DFT results

IrRh₂Al intermetallic in P4/mmm
functional: DFT-PBEsol
volume: 14 Å³/atom